Simulation summary

ordered Hf0.5Zr0.5O2 in Pc, sulfur at the oxygen position, polar orthorhombic phase, Hf and Zr in alternate (001) planes, charge -1, spin 1/2, on the O site with 1 Hf and 2 Zr at a mean 2.11 Å, about C1 symmetry, nucleus: Zr with 7 O at 2.01 to 2.34 Å, 3.83 Å from the atom with the most spin by PBEsol on HSE06 geometries (remark: not checked against measurements) → quadrupole interaction constant eQV_zz/h for zirconium-91 31.8 MHz
monoclinic zirconium oxide in P21/c, molybdenum at the zirconium position, charge 0, spin 1, about C1 symmetry, nucleus: Zr with 7 O at 2.05 to 2.28 Å, 3.43 Å from the atom with the most spin by HSE06 (remark: not checked against measurements) → quadrupole interaction constant eQV_zz/h for zirconium-91 -21.4 MHz, EFG asymmetry parameter η 0.22
baddeleyite-type hafnium dioxide, zirconium at the hafnium position next to zirconium at the hafnium position, charge -1, spin 1/2, about C1 symmetry, nucleus: Zr with 7 O at 2.09 to 2.30 Å, part of the defect and with the most spin by PBEsol on HSE06 geometries (remark: not checked against measurements) → quadrupole interaction constant eQV_zz/h for zirconium-91 -17.3 MHz
ZrSiO4 in I41/amd, N on O's site next to a vacancy of O, charge 0, spin 1/2, about Cs symmetry, nucleus: Zr with 1 N at 2.11 Å and 7 O at 2.14 to 2.34 Å, 3.55 Å from the atom with the most spin by DD-PBE0 on HSE06 geometries (remark: this charge is never the stable one) → quadrupole interaction constant eQV_zz/h for zirconium-91 -31.8 MHz, integrated spin magnetization in the atom's Voronoi volume 0.025 electrons